Simulation summary

- reaction Mo((CH3)3CN)2Cl2* + Si(CH3)3* → Mo((CH3)3CN)2Cl* + SiCl(CH3)3* on Mo(110): rev-vdW-DF2 Mo-Cl distance in the transition state (breaking bond) 3.32 Å, Cl-Si distance in the transition state (forming bond) 2.41 Å, magnitude of the transition state's imaginary frequency (rigid slab) 161 cm-1, net Bader charge on the adsorbate in the transition state -1.56 e, zero-point correction to the forward barrier 0.02 eV